Computed values

DD-RSH-CAM with spin-orbit coupling run on copper zinc aluminum selenide (CuZn₂AlSe₄) (I4̄2m, no. 121) finished: calculated Eg = 2.90 eV
DFT-HSE06 run on MgIn2GeN4 (Pmn21) finished: calculated Eg = 2.20 eV
r2SCAN+rVV10 run on Ag₂RaGeS₄ (I222, no. 23) finished: calculated Eg = 1.06 eV
HSE06+D3 run on samarium sulfide (Sm₂S₃) (Pnma, no. 62) (remark: 4f levels left out) finished: calculated Eg = 1.36 eV; vs experiment: band gap = 1.71 eV (orthorhombic)